DFT results

When MgZn2Cd2Te5 in P1 is calculated with r2SCAN, the B$_{0}$ is 43 GPa.
When SnMoS$_{4}$ in Pm is calculated with HSE06+D3(BJ), the B$_{0}$ is 50 GPa.
We ran PBEsol on ordered AlSe$_{0.5}$S$_{0.5}$ in R3m and found that its B$_{0}$ is 29 GPa.
When Hg$_{6}$S$_{3}$Se$_{2}$Te in P$\bar{4}$m2 is calculated with PBEsol, the B$_{0}$ is 53 GPa.
When HgZn$_{3}$SeTe$_{3}$ in Amm2 is calculated with PBEsol, the B$_{0}$ is 49 GPa.
We ran PBEsol on K$_{4}$Na$_{2}$AsP in P$\bar{6}$m2 and found that its B$_{0}$ is 18 GPa.
We ran PBEsol on Ag2ZnGeS2Te2 in Fmm2, orthorhombic and found that its B$_{0}$ is 57 GPa.
When ordered In$_{0.75}$Ga$_{0.25}$Sb in R$\bar{3}$m is calculated with PBEsol, the B$_{0}$ is 58 GPa.
We ran PBEsol on KNa$_{2}$POS$_{3}$ in Cm and found that its B$_{0}$ is 25 GPa.
When Na$_{2}$TlCl$_{3}$ in Immm is calculated with MACE-MPA-0 (machine-learned potential), the B$_{0}$ is 20 GPa.
When ordered Hf$_{0.5}$Ti$_{0.5}$Se$_{2}$ in Pmn2$_{1}$ is calculated with PBEsol, the B$_{0}$ is 39 GPa.
We ran PET-OMat-S (machine-learned potential) on Mg2IrAl3 in P63/mmc and found that its B$_{0}$ is 100 GPa.
When CaWSeO3 in P1 is calculated with PET-OMAD-S (machine-learned potential), the B$_{0}$ is 60 GPa.
We ran PBEsol on TiV$_{2}$Ga$_{4}$ in I4/mmm and found that its B$_{0}$ is 145 GPa.
When HgCd$_{2}$Sn$_{2}$Te$_{5}$ in Imm2 is calculated with PBEsol, the B$_{0}$ is 52 GPa.
When Lu$_{3}$ScB$_{8}$ in P6/mmm is calculated with PET-OMat-S (machine-learned potential), the B$_{0}$ is 170 GPa.